Simulation summary

[GLLB-SC] Ga2GeS (space group I-42d) (remark: doubtful): direction-averaged hole mass mh (harmonic mean) = 0.269 m_e
[hybrid DFT (HSE06)] TaPt2Si3 (space group Pmc21), (110) surface, 10.0 Å film: theoretical band-gap energy = 0.0 eV
[SevenNet-0 (machine-learned potential)] Ca3SiO (space group Imma, no. 74), C substituting for O (C(O)), 1-in-6 replacement: substitutional energy = 7.4 eV
[DFT (r2SCAN)] BaAuZnIn (space group R3m), (11-20) surface, 9.1 Å film: γ_surf = 0.6 J m⁻²
[r²SCAN+rVV10] orthorhombic perovskite strontium hafnium oxide (space group Pnma, no. 62), Mg substituting for Hf (Mg(Hf)), 1-in-8 replacement: substitutional energy = 8.4 eV
[r²SCAN+rVV10] PtNiCu3 (space group C2), Fe substituting for Ni, 1 in 7: DOS within ~0.4 eV of EF = 0.708 states/eV per atom, spin polarization near the Fermi level = -30.17 %, total spin moment per cell = 5.672 Bohr magnetons, largest single-site spin moment (m_max) = 3.350 Bohr magnetons
[MACE-MPA-0 (machine-learned potential)] Co2Rh3Ru (space group P3m1, no. 156): bulk elastic modulus = 252 GPa
[hybrid DFT (HSE06)] Li4Sr3Ge2N6 (space group C2/m), P substituting for N (5-fold site), 1 in 18: unit cell dimension a = 6.223 Å, b-axis length = 10.06 Å, c-axis lattice parameter = 6.343 Å, mean dopant-site bond length (CN = 2) = 2.348 Å, change in cell volume per atom = 3.127 %